With r²SCAN, we obtain for a Ge dangling bond (backed by three Ge) near the interface of GeO2 on Ge(001) (0.9 Å into the Ge from interface 1, total charge 0, reaction: Ge-H + NH3 → Ge-NH2 + H2) (remark: one path at one site in one model; a route with other bond changes is lower; an end point may not be fully relaxed; not checked against measurements) an energy of the transition state relative to the neutral passivated site alone and NH3 in the gas of 2.24 eV.